| Compound | Space group | Theory | Maximum phonon gap width Δω_max [1/cm] |
|---|---|---|---|
| monoclinic ordered Mg0.5Zn0.5S | Cm, monoclinic | DFT (r2SCAN) | 17 |